| Compound | Space group | Case | Method | Remark | Result |
|---|---|---|---|---|---|
| O vacancy near the amorphous La$_{2}$O$_{3}$/amorphous HfO$_{2}$ interface | - | 4.5 Å inside amorphous La$_{2}$O$_{3}$ from interface 2, site with 4 bonds to La, E$_{F}$ set at E$_{V}$ of amorphous La$_{2}$O$_{3}$, exchange with O$_{2}$ molecules | HSE06 | one site in one model; not checked against measurements | formation energy of the +1 charge state 2.50 eV; formation energy of the 0 charge state 6.54 eV |
| La$_{2}$Si$_{2}$O$_{7}$ glass | - | reaction Si-O + HF → Si-F + H-O of one molecule with one Si-O bond, local geometry of one site picked for a low-energy final state: 1.64 Å bond from the attacked Si (4 O ligands) to the leaving O (bound to 1 Si and 2 La, angles to the bond 96° and 108°) | r²SCAN on r²SCAN+rVV10 geometries | barely checked against measurements; a learned potential made the glass; other bonds change too; probably about 0.2 eV too low, to judge by coupled cluster on molecules; the search is unsure in glasses with a metal; the highest of 2 saddles; a higher saddle may lie on the way | E(TS) − E(free molecule) − E(empty glass) 0.44 eV |
| OH-terminated amorphous SiO$_{2}$ (4.1 OH nm⁻²) | - | band of the antisymmetric C-H stretch of CH3 bonded to O (the lower in wavenumber of 2 such; one mode per cell) at the reacting site after the step O-H* + O-Hf(OMe)3* → (O)2Hf(OMe)2* + MeOH (earlier: Hf(OMe)4 monomer binds at O-H and loses OMe as MeOH), 1.5 nm² supercell | PBEsol | one small patch, and a learned potential made the glass; the product may have lower forms | avg. bond length (stretching bonds) 1.111 angstrom |
| gaseous Nb(iPr)Cl4 | - | name: tetrachloro(isopropyl)niobium | ωB97X-D3(BJ) | - | largest Cl–Nb–Cl bond angle 172 deg |
| inward diffusion of H at the Pd(111) surface | - | the most weakly bound atom of an adsorbed layer of 10.1 H atoms/nm² (6 per cell), with the others left on the surface, from its most stable site on the surface to that up to 2.15 Å deep, no tunneling | r²SCAN+rVV10 + harmonic transition-state theory on rescaled rev-vdW-DF2 geometries and vibrations | not checked against measurements | log₁₀ k (T = 200 °C, k in s⁻¹) 8.1; log₁₀ k (T = 300 °C, k in s⁻¹) 8.9; log₁₀ k (T = 400 °C, k in s⁻¹) 9.6 |
| AuAl2 | Fm-3m | Rh migration by the vacancy mechanism, on Al's site, paired with a vacancy of Al | PBEsol on r²SCAN geometries | not checked against measurements | E$_{b}$(solute–vacancy), with E$_{b}$ > 0 for attraction 1.24 eV |
| gaseous RuH(GeH3)(tmm)(CO)2 | - | tmm: trimethylenemethane | ωB97X-D3(BJ) | a species has a lower, rearranged form | electric dipole moment 1.38 D |
| bare Ru(0001) | - | ordered monolayer of the carboxylic acid C8H8O2 (R-COOH → RCOO* + ½ H2, R = benzyl), 3.97 molecules per nm², 2 per cell | rev-vdW-DF2 | this kind of calculation missed its lab check; such tilts were far too large | average chain tilt angle with respect to the surface normal 56 deg |